DFT (LDA) predicts that a neutral B vacancy defect (next to 2 C) in rhombohedral B13C2 (30-site supercell, μ_C at the C-rich limit) (remark: doubtful: it includes the strain energy of another functional's geometry) has a defect formation energy of 1.09 eV.

vdW-DF gives a neutral O self-interstitial in cubic In2Ge2O7 (relative to the pure elements, supercell of 44 atoms) (remark: doubtful: it includes the strain energy of another functional's geometry) a defect formation energy of 3.29 eV.

MACE-MPA-0+D3(BJ) (machine-learned potential) gives a neutral W-on-Mo antisite in WMoS4 (P-3m1) (relative to the pure elements, supercell of 48 atoms) a defect formation energy of 0.11 eV.

PET-OMat-S (machine-learned potential) predicts that a neutral Mo vacancy defect (site 1 of 2) in WMo2ReS8 (Pmm2) (relative to the pure elements, supercell of 24 atoms) (remark: doubtful: it includes the strain energy of another functional's geometry) has a defect formation energy of 5.94 eV.

DFT (LDA) gives a neutral Al vacancy defect in Ga3AlN3P (P3m1) (relative to the pure elements, supercell of 32 atoms) (remark: doubtful: it includes the strain energy of another functional's geometry) a defect formation energy of 1.42 eV.

PET-OMat-S (machine-learned potential) gives a neutral Si vacancy defect (site 1 of 2) in GeSi2N4 (P21/m) (relative to the pure elements, supercell of 28 atoms) a defect formation energy of 11.21 eV.

DFT-PBE predicts that a neutral Cu vacancy defect in Au6Cu (R-3m) (28-site supercell, μ_Cu at the Cu-rich limit) has a defect formation energy of 0.62 eV.

PET-MAD-S 1.6 (machine-learned potential) gives a neutral Ge-on-Sn antisite in GeSiCSn (P3m1) (36-atom cell, from the pure elements) a defect formation energy of 0.32 eV.

DFT-PBE gives a neutral Cu-on-Ag antisite in AgCuO (Cmme) (relative to the pure elements, supercell of 24 atoms) a defect formation energy of -0.32 eV.

DFT (LDA) gives a neutral S vacancy defect (next to 4 Pb and 2 Sn) in PbSnS2 (P-1) (relative to the pure elements, supercell of 32 atoms) (remark: doubtful: it includes the strain energy of another functional's geometry) a defect formation energy of 2.40 eV.

WC gives a neutral N vacancy (next to 6 Sc) in Sc3AlN4 (P4/mmm) (32-atom cell, from the pure elements) (remark: doubtful: it includes the strain energy of another functional's geometry) a defect formation energy of 4.08 eV.

DFT-PBE gives a neutral Ga vacancy in wurtzite GaN (P63mc) (36-atom cell, Ga-rich) a defect formation energy of 6.96 eV.

optB88-vdW predicts that a neutral Ag vacancy defect (8-fold site) in beta-Ag2Te (24-site supercell, μ_Ag at the Ag-rich limit) (remark: doubtful: it includes the strain energy of another functional's geometry) has a defect formation energy of 0.10 eV.

DFT-r2SCAN gives a neutral O vacancy defect (next to 1 Ga and 2 Sc) in ScGa2AlO6 (Cm) (relative to the pure elements, supercell of 30 atoms) (remark: doubtful: it includes the strain energy of another functional's geometry) a defect formation energy of 5.17 eV.

DFT-r2SCAN predicts that a neutral Pd vacancy defect in RuPdSi4 (R-3m) (relative to the pure elements, supercell of 24 atoms) has a defect formation energy of 1.98 eV.

DFT-PBE predicts that a neutral Sn vacancy defect in SnGe3 (P63mc) (32-site supercell, μ_Sn at the Sn-rich limit) (remark: doubtful: it includes the strain energy of another functional's geometry) has a defect formation energy of 1.28 eV.